Simulation summary

| formula | symmetry | case | theory | remark | result |
|---|---|---|---|---|---|
| titanium mononitride (TiN) | Fm-3m | Sn atom occupying a Ti lattice site (Sn_Ti), rich limits from the elemental reference phases or the onset of spontaneous vacancy formation, neglecting secondary compound phases | optB86b-vdW on r2SCAN geometries | not checked against measurements | Sn impurity formation energy in the Ti-rich limit, referenced to bulk Sn 5.98 eV; Sn impurity formation energy in the N-rich limit, referenced to bulk Sn 3.47 eV |
| polar Pca2₁ phase of HfO2 with 6.25 cat.% Ce | - | (001) film, equibiaxial strain +1%, one SQS realization (Hf30Ce2O64), lowest unconstrained path found for polarization switching in 32 f.u. | HSE06 on r2SCAN+rVV10 geometries | - | theoretical energy band gap (at the transition state) 4.01 eV |
| the reaction N2H4* → NH2NH* + H* on Mo(110) precovered with 1.1 C6H6 per nm² | - | 1.75 nm² cell | rev-vdW-DF2 | this method missed its lab check on clean surfaces' barriers | barrier height from the adsorbed reactant to the transition state 0.46 eV; reverse activation energy relative to the separately adsorbed products 1.85 eV |
| polar Pca2₁ HfO2 with cation-site fractions of 3.12% Mg and 3.12% W | - | cell and ions relaxed to zero stress, single Hf30MgWO64 SQS cell | DFT-PBEsol | not checked against measurements | Hill average of the bulk modulus, KH 209 GPa; GH 108 GPa |